Compound & Symmetry & Case & Method & Remark & Result & experiment \\
\hline
tetragonal CuS & P4_2/mmc, no. 131 & - & PBE+D4 & - & lowest optical phonon at the zone centre (negative if imaginary) 117.9 cm⁻¹ & - \\
tetragonal Ba3Hf2SnO9 & P4/mmm, no. 123 & - & GGA-PBE & - & energy of formation -2.98 eV per atom & - \\
cubic K3LiO2 & Pn-3m, no. 224 & at a pressure of 16 GPa & r2SCAN meta-GGA & - & lattice constant a 5.647 Å; density 2.881 g/cm³; mean distance to the nearest neighbour 2.445 Å; shortest distance from Li to its first shell of neighbours 2.445 Å; longest distance from Li to its first shell of neighbours 2.445 Å; change in volume -21.86 % & - \\
tetragonal Hf2SnSiO8 & I-4m2, no. 119 & under biaxial strain of -3% in the (001) plane & GGA-PBE & - & volume 11.7 Å³ per atom & - \\
tetragonal LiGaO2 & P4/mmm, no. 123 & -0.8% axial strain in the [001] direction & SevenNet-l3i5+D3(BJ) (machine-learned potential) & without LO-TO splitting & top optical phonon 666 cm⁻¹ & - \\
HfTaSn2S8 & - & 2D slab, under an in-plane biaxial strain of +1.5% & GGA-PBEsol & - & density of states within about 0.2 eV of the Fermi level 0.147 states/eV per atom; energy relative to the unstrained cell 4.361 meV/atom; mean in-plane stress, positive in tension 1.259 N/m & - \\
trigonal WMoSe2Te2 & P3m1, no. 156 & - & HSE06 hybrid DFT & - & calculated band gap 0.85 eV & - \\
Sn3PbS2Se2 & - & 2D slab, under an in-plane biaxial strain of +1.5% & GGA-PBEsol & doubtful & ionization potential 4.35 eV & - \\
monoclinic IrPt2NiSi4 & Pm, no. 6 & under biaxial strain of -1.5% in the (100) plane & GGA-PBE & - & density of states within about 0.2 eV of the Fermi level 0.240 states/eV per atom & - \\
BiTaS2Se2 & - & sheet & DFT-LDA & - & work function 5.85 eV & - \\
rhombohedral Cd2TiSnO6 & R3, no. 146 & under biaxial strain of +2% in the (0001) plane & GGA-PBEsol & doubtful & hole mass (harmonic mean over directions) 1.453 m_e & - \\
Ge3N4 & I-43d & - & PET-OMat-S (machine-learned potential) & - & energy relative to the Fd-3m structure -50.75 meV/atom & - \\
orthorhombic tridymite (SiO2) & C222_1, no. 20 & +4.5% axial strain in the [010] direction & r2SCAN meta-GGA & - & mean electron mass 0.56 electron masses & SiO2 (amorphous): electron mass 0.5 m_e (film, tunnelling effective mass, thermally grown thin oxide, Fowler-Nordheim tunnelling) \\
rhombohedral GeSi5C5Sn & R3, no. 146 & under biaxial strain of +1% in the (0001) plane & GGA-PBEsol & - & hole mass (harmonic mean over directions) 0.622 m_e; energy relative to the unstrained cell 3.440 meV/atom; mean in-plane stress, positive in tension 4.213 GPa & - \\
monoclinic B3Al5N8 & Cm, no. 8 & - & GGA-PBEsol & - & mean distance from the B site to its 4 nearest neighbours 1.660 Å & - \\
tetragonal Cs2PbSnCl6 & P4/m, no. 83 & -2% axial strain in the [110] direction & GGA-PBEsol & - & hole mass (harmonic mean over directions) 0.172 m_e; energy relative to the unstrained cell 1.944 meV/atom; uniaxial stress, positive in tension -0.766 GPa & - \\
orthorhombic PtNi2 & Immm, no. 71 & -3% axial strain in the [100] direction & PET-OMat-S (machine-learned potential) & - & volume 12.4 Å³ per atom & - \\
monoclinic TaNbW2 & C2/m, no. 12 & C2/m atomic arrangement with 44% mixed pairs & PET-OMAD-S (machine-learned potential) & - & energy relative to the P2/m order -1.601 meV/atom & - \\
monoclinic Sn3SiGe4 & Cm, no. 8 & under biaxial strain of +0.5% in the (001) plane & r2SCAN meta-GGA & - & energy relative to the unstrained cell 0.443 meV/atom; mean in-plane stress, positive in tension 0.541 GPa & - \\
tetragonal Fe2Co3Ni3 & P-4m2, no. 115 & under biaxial strain of -3% in the (001) plane & PET-OMat-S (machine-learned potential) & - & volume 10.7 Å³ per atom & - \\
trigonal CdS & P3_221, no. 154 & constrained to the HgS lattice & HSE06@PBE & - & calculated band gap 1.20 eV & unstrained CdS (phase not stated): band gap 2.4 eV (bulk crystal) \\
hexagonal ZnSnN2 & P-6m2, no. 187 & - & PBE+D3(BJ) & - & density of states within about 0.2 eV of the Fermi level 0.203 states/eV per atom; mean Fermi velocity 2.841 10⁵ m/s & - \\
orthorhombic PtAgCuAl & Pmmm, no. 47 & -0.5% axial strain in the [010] direction & optB88-vdW & - & density of states within about 0.2 eV of the Fermi level 0.373 states/eV per atom; mean Fermi velocity 7.336 10⁵ m/s; energy relative to the unstrained cell 0.067 meV/atom; uniaxial stress, positive in tension -0.273 GPa & - \\
trigonal YAl2N3 & P3m1, no. 156 & - & DFT-LDA & - & calculated band gap 2.16 eV & - \\